{"compound": "tungsten disulfide", "system": "2D sheet", "method": "PBEsol", "electron affinity [eV]": 3.80}
{"compound": "CuPt-ordered In0.5Al0.5P (11-20) surface", "space_group": "R3m", "system": "d_slab = 8.0 Å", "method": "PBEsol", "electron affinity [eV]": 4.18}
{"compound": "Hg2P3Cl (001) surface", "space_group": "C2/c", "system": "d_slab = 7.5 Å", "method": "PBEsol", "remark": "doubtful: a missing or small moment may come from starting with too little spin, or none", "electron affinity [eV]": 5.23}
{"compound": "ordered CsCl0.2Br0.8 (100) surface", "space_group": "I4/m", "system": "d_slab = 5.6 Å", "method": "PBE", "electron affinity [eV]": 0.33}